Simulation summary

Compound	Space group	Case	Functional	Remark	Result
CoInTe2	C2	-	r²SCAN+rVV10	-	V/N 30.0 Å³ per atom
ZnInGa2As3Te	Pmn21	-	r²SCAN+rVV10	-	enthalpy of formation -0.40 eV/atom
V2O5	C2/m	(001) surface	r²SCAN+rVV10	-	H adsorption energy at an anion site -0.53 eV
ordered W0.75Mo0.25Te3O12	P-1	(201)-oriented surface	r2SCAN meta-GGA	may be polar	surface formation energy 1.19 J/m²
LiRh4In5	P4/m	(210) surface	r²SCAN+rVV10	-	work function Φ 4.25 eV
Cu3Tl2Sn	P6/mmm	-	r2SCAN meta-GGA	-	rigidity modulus 16 GPa; Young's modulus 44 GPa
ordered Ba0.25Sr0.75Mg2N2	P2/m	(101)-oriented surface	r²SCAN+rVV10	from the mean of two faces 0.3 eV apart	ionisation potential from a semi-local functional 2.88 eV; χ (semilocal DFT) 1.09 eV
ordered In0.5Al1.5O3	Pna21	-	mBJ	-	computed Tran–Blaha modified Becke–Johnson (TB-mBJ) electronic band gap 5.24 eV
Hf2TiNb4C5	P-1	-	r2SCAN meta-GGA	-	V/N 13.2 Å³ per atom
CaBeO2	I-42d	-	HSE06 hybrid DFT	-	computed bandgap 6.74 eV
Ag2CuSbS4	I-42m	-	r2SCAN meta-GGA	-	V/N 22.4 Å³ per atom
NaY7Si8	Pmmn	-	r2SCAN meta-GGA	-	total magnetic moment per atom 0.00 Bohr magnetons per atom